DFT results

rock-salt TmAs (space group Fm-3m), (110) surface, 6.1 Å film / PBEsol / magnetic moment per atom 0.77 μ_B/atom
TaTiNb4Ge4 (space group P4/m, No. 83) / r2SCAN / electronic DOS in a window of about ±0.4 eV centered on the Fermi energy 0.474 states/eV per atom / enthalpy of mixing ΔH_mix from the P4/mbm end members TiNb2Ge2 and TaNb2Ge2 -3.223 meV per atom
BaMgAg (space group Pnma), (001) surface, 13.5 Å film / HSE06 / work function 2.25 eV
In7GaSe8 (space group Cm), sheet, 2 layers / r²SCAN+D3(BJ)-ATM (remark: doubtful) / E_vac − E_VBM 5.82 eV
HfScNbB6 (space group P-6m2, No. 187) / HSE06 / theoretical E_gap 0.00 eV
Pt5Cu6 (space group P1), neutral Cu-on-Pt antisite (site 4 of 5), 33-atom cell, Pt-rich / HSE06 (remark: doubtful: it includes the strain energy of another functional's geometry) / formation energy E_f 0.25 eV
Zr4CoNi (space group I422, No. 97) / SevenNet-0 (machine-learned potential) / cell volume per atom 18.6 Å³/atom
YTi3Pd12 (space group P4/mmm, No. 123), neutral Ti vacancy (site 2 of 2), 32-atom host supercell / PBEsol / electronic DOS in a window of about ±0.4 eV centered on the Fermi energy 0.592 states/eV per atom